amorphous phase of In-Ga-Zn-O with 1:2:1 cation stoichiometry, O atom (bonded to 1 In and 2 Ga; 3.03 Å from the defect) at an O vacancy holding one H (charge +1; as H on metal; the missing O was bonded to 3 In and 1 Ga; nearest metals In at 1.9 Å, In at 2.5 Å, In at 2.6 Å, Ga at 2.7 Å and Zn at 3.0 Å) | HSE06 on r2SCAN geometries (remark: such values missed their lab check; a learned potential made the glass; includes a lasting rearrangement of the glass) | ¹⁷O quadrupole coupling constant (C_Q) 5.81 MHz
the gas-phase ion-pair formation e⁻ + Zr(vinyl)Cl3 → Zr(vinyl)Cl2⁺ + Cl⁻ + e⁻ | r2SCAN-D4//ωB97X-D3(BJ) (remark: not checked against measurements) | thermochemical threshold E_th(0 K) 8.35 eV